Calculated properties

wurtzite AlN [P63mc], Y on Al's site next to interstitial H, charge 0, spin 1/2, about Cs symmetry, nucleus: Al with 4 N at 1.85 to 1.93 Å and 1 H at 2.00 Å, 2.0 Å from the atom with the most spin, mean of 2 alike
functional: HSE
remark: this charge is never the stable one
²⁷Al quadrupolar coupling constant: 4.32 MHz
EFG asymmetry parameter η: 0.21
Voronoi spin population of the atom: 0.003 electrons
atomic s spin population ρ$_{s}$ (PAW sphere): -0.001 electrons
l = 1 component of the spin population in the atom's PAW sphere: -0.004 electrons
d-orbital spin population in the atom's PAW sphere: 0.006 electrons

alpha-Al$_{2}$O$_{3}$, Re replacing Al, charge -1, spin 1/2, about C1 symmetry, nucleus: Al with 6 O at 1.81 to 1.99 Å, 3.51 Å from the atom with the most spin
functional: r²SCAN on HSE06 geometries
²⁷Al quadrupolar coupling constant: -3.91 MHz
Voronoi spin population of the atom: 0.002 electrons

ordered Hf$_{0.5}$Zr$_{0.5}$O$_{2}$ [No. 7], pair made of Al replacing Zr and Al replacing Zr, polar orthorhombic phase, Hf and Zr in alternate (001) planes, charge -1, spin 1/2, about C1 symmetry, nucleus: Al with 5 O at 1.86 to 2.20 Å, part of the defect, 2.74 Å from the atom with the most spin
functional: PBEsol on HSE06 geometries
remark: this charge is never the stable one
²⁷Al quadrupolar coupling constant: 6.59 MHz
Voronoi spin population of the atom: -0.001 electrons